Simulation summary

When Hf-site Re (ReHf) in m-HfO₂ (total magnetic moment 1 μB for q = -2 and 0 μB for q = -3, metastable configuration at q = -2) is calculated with DD-r2SCAN (remark: one charge is never the lowest (negative U); such values missed their lab check), the relaxation energy in charge state -2, from the equilibrium geometry of charge state -3 is 0.92 eV, the electron–phonon coupling strength (Huang–Rhys factor) in charge state -2, from the geometry of charge state -3 is 25, the ħω_eff, charge state q = -2, along the -2/-3 configuration coordinate is 29 meV, the relaxation energy in charge state -3, from the equilibrium geometry of charge state -2 is 0.89 eV, the electron–phonon coupling strength (Huang–Rhys factor) in charge state -3, from the geometry of charge state -2 is 23 and the ħω_eff, charge state q = -3, along the -2/-3 configuration coordinate is 31 meV.